DFT results

When hexagonal CaCu$_{3}$Si$_{2}$ in #191 is calculated with DFT (PBEsol), the wavenumber of the lowest-lying optical phonon at the Brillouin zone centre (negative if imaginary) is 120.8 cm^-1.
We ran DFT-LDA on LaGeTaO6 in P42nm (remark: doubtful: it includes the strain energy of another functional's geometry) and found that its ΔE$_{f}$ is -2.85 eV atom⁻¹.
When monoclinic Zr$_{3}$Ta$_{5}$Si$_{8}$ in #6 is calculated with r2SCAN meta-GGA, the ΔE$_{f}$ is -0.62 eV atom⁻¹.
We ran DFT (PBEsol) on trigonal GaB$_{2}$NAs$_{2}$ in #156 and found that its volume per atom is 13.0 Å^3/atom.
When monoclinic LuHOSe in #11 is calculated with DFT (PBEsol), the Debye temperature from elastic constants is 266.7 K.
We ran HSE06 hybrid DFT on tetragonal MnAgIn$_{2}$Te$_{4}$ in #121 (-3% (001) biaxial strain) and found that its average DOS within approximately ±0.2 eV of the Fermi level is 0.300 states/eV per atom, its near-E$_{F}$ spin polarization is -68.73 % and its max. atomic spin moment m$_{s}$ is 4.359 μ_B.
We ran HSE06 hybrid DFT on antiperovskite Ca3SnO in Pm-3m (+1.5% biaxial strain in the (110) plane, other dimensions held) and found that its calculated minimum direct energy gap is 0.450 eV, its strain-induced change in total energy is 4.156 meV atom⁻¹ and its ⟨σ$_{∥}$⟩ (tension positive) is 2.140 GPa.
When K2NbCl2Br4 in C2/m (at 1.5 GPa) is calculated with r2SCAN meta-GGA, the lattice parameter a is 11.91 Å, the b is 7.258 Å, the unit-cell edge length c is 7.398 Å, the density is 3.697 g/cm3, the average nearest-neighbor distance is 2.640 Å and the d$_{min}$(K–first shell) is 3.170 Å.
We ran MACE-MPA-0 (machine-learned potential) on trigonal YTaN$_{2}$ in #156 (P3m1 ordering, 25% unlike pairs) and found that its energy relative to the P63/mmc ordering is 162.4 meV atom⁻¹.
We ran PET-OMat-S (machine-learned potential) on tetragonal CaCuZnGe$_{2}$ in #119 and found that its ΔE$_{f}$ is -0.37 eV atom⁻¹.
We ran MACE-MPA-0 (machine-learned potential) on monoclinic Hf$_{3}$Nb$_{4}$N$_{7}$ in #12 and found that its ΔE$_{f}$ is -1.36 eV atom⁻¹.
We ran HSE06 hybrid DFT on trigonal Sc$_{2}$GaF$_{9}$ in #164 (remark: doubtful: differences from other cells or methods may come from unequal k-meshes, smearings or other settings) and found that its CBM effective mass is 3.52 m0.